Simulation summary

diamond cubic Si [Fd-3m], Se on Si's site next to a vacancy of Si, charge -1, spin 1/2, about Cs symmetry, nucleus: Si with 3 Si at 2.36 to 2.43 Å, with the most spin, mean of 2 alike / r2SCAN on HSE06 geometries (remark: sensitive to the k-mesh) / net spin on the atom (in its Voronoi cell): 0.241 electrons
HfO2 [Pca21], vacancy of O next to a vacancy of O, charge +1, spin 1/2, on the O site with 3 Hf at a mean 2.10 Å and the O site with 4 Hf at a mean 2.18 Å, about C1 symmetry, nucleus: Hf with 6 O at 2.04 to 2.22 Å, 6.5 Å from the atom with the most spin / PBEsol on HSE06 geometries (remark: the electron may be partly the host's own) / net spin on the atom (in its Voronoi cell): 0.083 electrons
4H-SiC, substitutional zinc on the silicon site, 4H polytype, charge 0, spin 1, on the hexagonal site of Si, about Cs symmetry, nucleus: C with 3 Si at 1.85 to 1.87 Å and 1 Zn at 2.12 Å, with the most spin / r2SCAN on HSE06 geometries / net spin on the atom (in its Voronoi cell): 0.387 electrons